CsKS [P42/mmc]
functional: DFT-PBEsol
harmonic mean of the directional hole effective masses: 1.805 m_0
polycrystalline shear modulus in the Voigt-Reuss-Hill approximation: 5.42 GPa
modulus of elasticity (Hill average): 14.73 GPa
C11: 26.30 GPa
C12: 15.10 GPa